## wurtzite aluminum nitride (P6_3mc, #186), Li_{Al}–Sc_{Al} center, charge +1, spin 3/2, about Cs symmetry, nucleus: N with 3 Al at 1.91 to 1.94 Å and 1 Li at 2.11 Å, with the most spin
DD-PBE0 on HSE06 geometries results
isotropic ¹⁴N hyperfine coupling a: 6.31 MHz
axial ¹⁴N hyperfine coupling b (A∥ = a + 2b): 11.2 MHz
quadrupole coupling eQVzz/h of ¹⁴N: 5.30 MHz
net spin on the atom (in its Voronoi cell): 0.720 electrons

## amorphous Ga-Zn-O with Ga:Zn = 5:1, O atom (neighbours Ga at 1.85 Å (which has 4 O), Ga at 1.92 Å (4 O), Ga at 1.97 Å (4 O); 1.42 Å from the defect) at an O vacancy (charge +2; the missing O was bonded to 3 Ga; nearest metals Ga at 2.0 Å, Ga at 2.2 Å, Ga at 2.2 Å, Ga at 3.1 Å and Ga at 3.6 Å)
LAK on r2SCAN geometries results
remark: such values missed their lab check; a learned potential made the glass
quadrupole coupling C_Q of ¹⁷O: 4.95 MHz
field-gradient asymmetry η: 0.76

## amorphous multicomponent oxide with In, Ga and Zn cations in a mole ratio of 2:1:2, Ga atom (with a share of the trapped electrons; neighbours O at 1.91, 1.96 and 2.01 Å; nearest metal In at 2.78 Å; 1.56 Å from the defect) at an O vacancy with one H 2.2 Å away (charge -1; as H on metal; the missing O was bonded to 3 In and 1 Ga; the metals nearest to the vacant site are Ga at 1.6 Å, In at 2.2 Å, In at 2.5 Å, In at 2.5 Å and Ga at 3.4 Å)
r2SCAN results
remark: a learned potential made the glass; it may ionize in a larger cell; metals trap two of the electrons, and in HSE06 such forms are almost never as stable as charge +1
gain of s electrons in the atom's sphere (relative to the same atom without the defect): 0.15

## 4H-silicon carbide (P6_3mc, #186), Se_{C} center, 4H polytype, charge +2, on the C site with 4 Si at 1.89 Å, atom: C with 4 Si at 1.84 to 1.90 Å, 3.2 Å from the defect
HSE06 ΔSCF on r2SCAN geometries results
remark: such values missed their lab check
core-level C 1s binding-energy shift (relative to the same site in the perfect crystal): 0.92 eV
core-level C 1s binding-energy shift (relative to the mean over C's sites in the perfect crystal): 0.89 eV

## Ir(111), with a quarter layer of O in fcc hollows (2×2), surface O atom (bonded to Ir, and to Mo of the adsorbate; 0.9 Å above the adsorbate-free surface's top heavy atom) beside reacted MoCl5 (split into Cl4Mo (on Ir and O) and Cl (on Ir)), coverage 0.98 per nm²
r2SCAN ΔSCF on r2SCAN+rVV10 geometries results
remark: its lab check passed, but had no case like this; other products may be lower
core-level O 1s binding energy (from the Fermi level, calibrated to one measured line): 530.25 eV

## bare Ni(111), ordered monolayer of the phosphonic acid C11H26NO3P (R-PO(OH)2 → RPO3H* + ½ H2, R = 11-aminoundecyl), 3.21 molecules per nm², 1 per cell
rev-vdW-DF2 results
remark: not checked against measurements
reaction energy per molecule (from the uncoated surface and the gas, negative if favourable): -2.39 eV
reaction energy per area (from the uncoated surface and the gas, negative if favourable): -7.7 eV/nm²
work function of the uncoated surface: 5.37 eV

## amorphous InGaZnO4 surface at a coverage of 6.9 OH per nm², surface O atom (bonded to In, and to B of the adsorbate; 0.1 Å above the adsorbate-free surface's top heavy atom) beside the adsorbed product of the step O-BCl2* + H2O → O-BCl(OH)* + HCl (earlier: BCl3 binds at O-H and loses Cl as HCl), 0.86 nm⁻² coverage
HSE06 ΔSCF on r2SCAN+rVV10 geometries results
remark: its lab check passed, but had no case like this; one small patch, and a learned potential made the glass; the surface is metastable, as it has a lower form; the product may have lower forms
core-level O 1s binding energy (from the vacuum level of the adsorbate-free surface, calibrated to one measured line): 535.50 eV
core-level O 1s binding-energy shift (relative to the substrate's own line): 0.96 eV

## amorphous-phase ZrSiO4, reaction Si-O + NH3 → Si-NH2 + H-O of one molecule with one Si-O bond, at a representative 1.68 Å Si–O bond, with the attacked Si coordinated by 4 O, and the leaving O by 2 Si and 1 Zr at 87° and 123° to that bond
PBE0-D3(BJ) on r2SCAN+rVV10 geometries results
remark: not checked against measurements; a learned potential made the glass; other bonds change too; the search is unsure in glasses with a metal
energy of the molecule beside the bond before it reacts (relative to the free gas and the empty glass): -0.20 eV

## Cd–S bond cleavage in Cd(OH)(H2O)2-SH (a cluster model of CdS) by HCl in aqueous solution, explicit solvation by 3 extra waters, 1 molar etchant in preassociated form, bond from metal to entering group formed first
ωB97M-V/SMD//B3LYP-D4 results
remark: this method missed its lab check; the change with temperature is unreliable; the metal has fewer neighbors than in many solids, so may react far more easily than its film; the metal may hold too few waters; ωB97M-V's barriers on metals are below measured ones
Gibbs energy barrier at 80 °C (largest rise from the reactants or any minimum reached first): 58.4 kJ/mol
log10 of the Eyring rate per bond in s⁻¹ (80 °C, 1 mol/L of preassociated etchant): 4.2

## Si(110) with an on-top H monolayer (one per top Si) plus an additional 0.8 HF per nm², recoil ejection of SiHF from the surface, surface-normal impulse toward the vacuum on all of SiHF, linked to the slab by 2 Si–Si bonds, its Si located 1.45 Å below the uppermost atom, 1.25 nm² cell at 0 K
PBEsol on r2SCAN geometries results
remark: the same calculation in r2SCAN missed its lab check on differences between elements' cohesive energies
frozen-atom removal energy (to take neutral SiHF far away with every atom frozen): 4.66 eV

## HCl-assisted oxidation by H2O2 in water of the Ge-Si bond in a GeH(OH)2-SiH3 cluster representing SiGe, microsolvated by 3 additional waters, 1 M etchant with its components preassociated, oxidation via a stepwise route
LC-ωPBE-D3(BJ)/SMD//B3LYP-D4 results
remark: this method missed its lab check
Gibbs energy of the reactant complex relative to the separated reactants (25 °C): 11.0 kJ/mol
Gibbs energy of the first intermediate relative to the separated reactants (with the bond whole, 25 °C): 66.6 kJ/mol
Gibbs energy of the second intermediate relative to the separated reactants (with the bond broken and nothing in its place, 25 °C): 62.4 kJ/mol
Gibbs energy of the third transition state relative to the separated reactants (3 H transfers, 25 °C): 66.4 kJ/mol
Gibbs energy of the third intermediate relative to the separated reactants (with the bond broken and nothing in its place, 25 °C): 25.3 kJ/mol
Gibbs energy of the fourth transition state relative to the separated reactants (Ge-O forms, O-O breaks and 2 H transfers, 25 °C): 97.5 kJ/mol

## exchange reaction WOCl4(g) + Ga(CH3)3(g) → WO(CH3)Cl3(g) + Ga(CH3)2Cl(g)
ωB97M-V on a saddle from the learned potential OrbMol-v2 results
remark: not checked against measurements; DFT didn't confirm this saddle
transition-state electronic energy relative to the separated reactants (singlet path, step 1 of 2): -19.8 kJ/mol

## Al(N(CH3)2)2(EtCp)* → Al(N(CH3)2)2* + EtCp* on the Al-terminated (10-11) surface of Ni2Al3
harmonic transition-state theory on r2SCAN+rVV10//rev-vdW-DF2 results
remark: the same calculation in rev-vdW-DF2 missed its lab check on barriers; an adsorbate's ring lies on the surface, and has nearly left its metal
log10 of the forward rate constant in s⁻¹ (200 °C): 8.8
log10 of the forward rate constant in s⁻¹ (300 °C): 9.6
log10 of the forward rate constant in s⁻¹ (400 °C): 10.1

## the reaction Ru(CH3)Cp(CO)2* → Ru(CH3)Cp(CO)* + CO* on Ru(0001) precovered with 10.1 O per nm², 1.59 nm² cell
optB88-vdW//rev-vdW-DF2 results
remark: the same calculation in rev-vdW-DF2 missed its lab check on clean surfaces' barriers
activation barrier from the adsorbed reactant: 0.18 eV
energy of the transition state relative to the gas-phase reactant: -1.02 eV
energy of the transition state less that on the clean surface, both relative to the gas: 1.55 eV

## alpha-Al2O3 (R-3c), Os on Al's site, charge +2, spin 3/2, about C3 symmetry, nucleus: O with 3 Al at 1.92 to 2.11 Å and 1 Os at 1.96 Å, 1.96 Å from the atom with the most spin, mean of 3 alike
r2SCAN on HSE06 geometries results
remark: in a test radical the isotropic part was over 25% off the all-electron value
isotropic ¹⁷O hyperfine coupling a: -4.59 MHz
axial ¹⁷O hyperfine coupling b (A∥ = a + 2b): 2.60 MHz

## ZnTe (space group F-43m) doped with Al to 1.1×10²¹ cm⁻³ (6.25% substitution of Zn), neutral dopant repeated periodically, cell clamped at the dopant-free r2SCAN+rVV10 lattice, SO coupling ignored
TASK on r2SCAN geometries results
remark: not checked against measurements
number of free electrons per dopant: 1

## amorphous multicomponent oxide with In, Ga and Zn cations in a mole ratio of 10:1:1, In atom (bonded to 6 O; 2.69 Å from the defect) at interstitial H (charge +1; as a hydroxyl; nearest metals Zn at 2.5 Å, In at 2.7 Å, In at 2.8 Å, In at 2.8 Å and In at 3.4 Å)
r2SCAN results
remark: not checked against measurements; a learned potential made the glass; without the cell's charged background, about 0.2 eV higher per unit of positive charge; with the core hole its sign may differ
initial-state In 1s binding-energy shift (relative to its element's mean in the defect-free film): -0.10 eV
initial-state In 1s binding-energy shift (relative to the same atom without the defect): 0.15 eV

## NiCl2(10-14), ligand transfer Cl* + HBr → Br* + HCl, which hands Br to a top Ni atom (originally bonded to 5 Cl), 1.44 nm² cell
RPBE//r2SCAN+rVV10 results
remark: not checked against measurements
adsorption energy before reaction (negative if bound): 0.05 eV
reaction energy (from the separated reactants to the separated products): -0.09 eV
reaction energy (from the separated reactants to the adsorbed products, before desorption): 1.10 eV

## Si vacancy near the interface between SiO2 and relaxed Si0.5Ge0.5(001), Si0.5Ge0.5 side of interface 2, d = 8.9 Å, NN = 2 Ge + 2 Si
HSE06 results
remark: one site in one model
net spin moment (charge state -4): 0.00 μB
shortest distance across the vacancy, Si-Ge (charge state -4): 2.86 Å

## amorphous Ga-Zn-O with Ga:Zn = 1:2, O atom (neighbours Zn at 1.92 Å (which has 4 O), Zn at 1.97 Å (3 O), Zn at 1.99 Å (4 O), Zn at 2.01 Å (4 O); 3.24 Å from the defect) at an O vacancy holding one H (charge 0; as H on metal; the missing O was bonded to 1 Ga and 3 Zn; nearest metals Ga at 1.7 Å, Zn at 2.0 Å, Zn at 2.8 Å, Zn at 3.1 Å and Ga at 3.5 Å)
LAK on r2SCAN geometries results
remark: a learned potential made the glass; the structure isn't a minimum in HSE06; it may ionize in a larger cell; this form is never the stable one in HSE06
net s spin on the atom (in its PAW sphere): 0.007 electrons
net p spin on the atom (in its PAW sphere): 0.028 electrons

## baddeleyite (zirconium dioxide), N_{O}–Si_{Zr} center, charge +2, spin 1/2, on the O site with 3 Zr at a mean 2.09 Å, about C1 symmetry, nucleus: O with 3 Zr at 2.05 to 2.13 Å, 2.66 Å from the atom with the most spin
r2SCAN on HSE06 geometries results
remark: in a test radical the isotropic part was over 25% off the all-electron value
isotropic ¹⁷O hyperfine coupling a: -14.6 MHz
axial ¹⁷O hyperfine coupling b (A∥ = a + 2b): -3.38 MHz

## SnF4(001), reaction Sn* + 4 F* + 4 HCOOH(g) → Sn vacancy + Sn(HCOO)4(g) + 4 HF(g) at a top Sn atom (originally bonded to 6 F), 1.65 nm² cell
HSE06-D3(BJ)//r2SCAN+rVV10 results
remark: r2SCAN+rVV10 missed its lab check on which materials etch
overall reaction energy per atom removed: 3.75 eV

## gas-phase dissociative ionization e⁻ + MnCp(CO)(SMe2) → Mn(CO)(SMe2)⁺ + Cp + 2 e⁻
B2GP-PLYP-D3(BJ)//ωB97X-D3(BJ) results
remark: not checked against measurements; spin-contaminated
thermochemical threshold energy at 0 K: 8.92 eV

## cubic gallium phosphide, Mg_{Ga}–O_{P} center, charge -1, spin 1/2, about Cs symmetry, nucleus: Ga with 4 P at 2.35 to 2.36 Å, 3.87 Å from the atom with the most spin, mean of 2 alike
HSE06 results
remark: the isotropic part lacks core polarization
isotropic ⁶⁹Ga hyperfine coupling a: 141 MHz
axial ⁶⁹Ga hyperfine coupling b (A∥ = a + 2b): 6.29 MHz